formula & symmetry & case & theory & surface energy γ [J m-2] \\
\hline
Mg3La4Co2 & P2/m & (110) surface, 9.9 Å film & DFT-r2SCAN & 0.89 \\